Simulation summary

RbCoRu2O8 (space group C2/m) / r2SCAN+U / formation energy -1.2 eV/atom
TlCsI4 (space group P21/c) / HSE06 / computed band gap 2.0 eV
PuBaO4 (space group Pbcm) / r2SCAN+U / magnetisation 0.24 T
LaY3Ti4O12 (space group Pm) / r2SCAN+U / magnetisation 0.20 T
ZnTi4C2 (space group Cmcm) / r2SCAN / absorption of a small sphere in water (400 to 700 nm) 14 μm²/μm³ / absorption of a small sphere in water (700 to 1350 nm) 6.6 μm²/μm³
Bi2MnTi4 (space group I4/mcm) / r2SCAN / nearest neighbours (Mn–Mn) 2.52 Å / nearest neighbours (Ti–Mn) 2.58 Å / nearest neighbours (Ti–Bi) 2.91 Å
Bi2Si2O7 (space group C2/m) / GW (G₀W₀@r2SCAN) / computed least direct gap 4.27 eV / quasiparticle weight at valence top 0.79 / quasiparticle weight at conduction bottom 0.83 / computed band gap with spin-orbit coupling 3.75 eV / computed least direct gap with spin-orbit coupling 3.80 eV
MgCa2 (space group P4/mmm) / r2SCAN / permittivity at 633 nm (ε1) -7.1 / permittivity at 633 nm (ε2) 4.4